Calculated properties

compound	system	theory	remark	reaction energy of the conversion [eV]
bare wz-ZnO(10-10)	reaction Zn* + B(CH3)3(g) → [1 B in Zn's place, with 1 CH3 adsorbed]* + Zn(CH3)2(g) at a top Zn atom (originally bonded to 3 O), surface unit cell of 1.34 nm²	r2SCAN+rVV10	not checked against measurements	-0.72
bare β-Ga2O3(010)	reaction Ga* + TiCl4(g) → [1 Ti in Ga's place, with 1 Cl adsorbed]* + GaCl3(g) at a top Ga atom (originally bonded to 3 O), 1.37 nm² cell	RPBE//r2SCAN+rVV10	not checked against measurements; the surface is metastable, as it has a lower form	-1.80
clean bixbyite In2O3(111)	reaction In* + SiBr4(g) → [1 Si in In's place, with 1 Br adsorbed]* + InBr3(g) at a top In atom (originally bonded to 5 O), surface unit cell of 1.78 nm²	HSE06-D3(BJ)//r2SCAN+rVV10	not checked against measurements	-3.05